Formula  Symmetry  Case  Method  Remark  Result
strontium zirconate  C2/c  (110) face, 11.1 Å film  hybrid DFT (HSE06)  -  mean distance to the nearest neighbour 2.062 Å; distance between the film's outermost nuclei 11.53 Å; shortest distance between two atoms 1.849 Å
lanthanum titanium trioxide  C2/m  (001) face, 17.5 Å film  DFT (r2SCAN)  -  mean distance to the nearest neighbour 1.993 Å; distance between the film's outermost nuclei 15.62 Å; shortest distance between two atoms 1.773 Å
InZn3Ca4  I4/mmm  (100) face, 13.0 Å film  DFT (r2SCAN)  -  mean distance to the nearest neighbour 3.115 Å; distance between the film's outermost nuclei 10.64 Å; shortest distance between two atoms 3.005 Å
PtLa2As2  P6_3/mmc  (10-10) face, 3.8 Å film  DFT (r2SCAN)  -  mean distance to the nearest neighbour 2.708 Å; distance between the film's outermost nuclei 1.968 Å; shortest distance between two atoms 2.449 Å
TiHf2N  Immm  (010) face, 4.1 Å film  DFT (r2SCAN)  -  mean distance to the nearest neighbour 2.204 Å; distance between the film's outermost nuclei 2.570 Å; shortest distance between two atoms 2.173 Å
In2GeSTe2  I4mm  (110) face, 5.9 Å film  DFT (r2SCAN)  -  mean distance to the nearest neighbour 2.694 Å; distance between the film's outermost nuclei 3.593 Å; shortest distance between two atoms 2.435 Å
FeRhPdZn  F-43m  (110) surface, 6.3 Å film  DFT (r2SCAN)  -  mean distance to the nearest neighbour 2.553 Å; distance between the film's outermost nuclei 4.511 Å; shortest distance between two atoms 2.503 Å
Ta2NbSi2  P4/mbm  (100) surface, 13.4 Å film  DFT (r2SCAN)  -  mean distance to the nearest neighbour 2.527 Å; distance between the film's outermost nuclei 11.88 Å; shortest distance between two atoms 2.419 Å
CaLaAgTe3  P21/m  (010) surface, 10.8 Å film  DFT (PBEsol)  -  mean distance to the nearest neighbour 2.910 Å; distance between the film's outermost nuclei 10.27 Å; shortest distance between two atoms 2.699 Å
RuCs2O2Cl4  I4/mmm  (101) face, 11.6 Å film  hybrid DFT (HSE06)  -  mean distance to the nearest neighbour 2.410 Å; distance between the film's outermost nuclei 8.856 Å; shortest distance between two atoms 1.691 Å
TiRuCoGe  F-43m  (110) surface, 8.4 Å film  DFT (PBEsol)  -  mean distance to the nearest neighbour 2.459 Å; distance between the film's outermost nuclei 6.540 Å; shortest distance between two atoms 2.370 Å
Al3In2P2As3  C2  (100) face, 18.2 Å film  hybrid DFT (HSE06)  -  mean distance to the nearest neighbour 2.446 Å; distance between the film's outermost nuclei 17.66 Å; shortest distance between two atoms 2.343 Å
GaInYN3  P2_1  (100) face, 10.6 Å film  hybrid DFT (HSE06)  -  mean distance to the nearest neighbour 1.986 Å; distance between the film's outermost nuclei 9.080 Å; shortest distance between two atoms 1.835 Å
ZrAg4  I4/m  (110) surface, 18.5 Å film  DFT (r2SCAN)  -  mean distance to the nearest neighbour 2.897 Å; distance between the film's outermost nuclei 17.68 Å; shortest distance between two atoms 2.872 Å
CrFrSe2  -  (11-20)-oriented film, about 8 Å thick (on the ordered crystal's own axes), with Cs for the outermost Fr  DFT (PBEsol)  -  mean distance to the nearest neighbour 2.716 Å; height between the outermost atoms 7.037 Å; distance from a replaced site to the nearest atom of the rest of the film 3.802 Å
Co2PtTe6  P-31m  (11-20) surface, 6.7 Å film  DFT (r2SCAN)  -  mean distance to the nearest neighbour 2.491 Å; distance between the film's outermost nuclei 5.686 Å; shortest distance between two atoms 2.453 Å
Ag2Au4Pd5  P-1  (100) face, 4.8 Å film  DFT (r2SCAN)  -  mean distance to the nearest neighbour 2.648 Å; distance between the film's outermost nuclei 3.963 Å; shortest distance between two atoms 2.632 Å
HfTiMoCo  F-43m  (110) surface, 6.6 Å film  DFT (r2SCAN)  -  mean distance to the nearest neighbour 2.623 Å; distance between the film's outermost nuclei 4.522 Å; shortest distance between two atoms 2.520 Å
Co2P2O7  P21/c  (010) surface, 4.8 Å film  hybrid DFT (HSE06)  not the ground state  mean distance to the nearest neighbour 1.621 Å; distance between the film's outermost nuclei 3.880 Å; shortest distance between two atoms 1.516 Å
Y3PSb2  I4/mmm  (001) face, 8.9 Å film  DFT (r2SCAN)  -  mean distance to the nearest neighbour 2.893 Å; distance between the film's outermost nuclei 6.231 Å; shortest distance between two atoms 2.742 Å
Cu3Zr  P6_3/mmc  (10-10) face, 9.7 Å film  DFT (r2SCAN)  -  mean distance to the nearest neighbour 2.512 Å; distance between the film's outermost nuclei 7.540 Å; shortest distance between two atoms 2.377 Å
CoNi2Al2  -  (10-11) film, about 9 Å thick (on the ordered crystal's own axes), with In for the outermost Al  DFT (PBEsol)  -  mean distance to the nearest neighbour 2.353 Å; height between the outermost atoms 8.613 Å; distance from a replaced site to the nearest atom of the rest of the film 2.672 Å
AlPtCaSr  R3m  (11-20) face, 6.5 Å film  DFT (r2SCAN)  -  mean distance to the nearest neighbour 2.756 Å; distance between the film's outermost nuclei 4.525 Å; shortest distance between two atoms 2.362 Å
MgNaCsO2  C2/c  (001) face, 9.7 Å film  hybrid DFT (HSE06)  -  mean distance to the nearest neighbour 2.211 Å; distance between the film's outermost nuclei 8.952 Å; shortest distance between two atoms 1.853 Å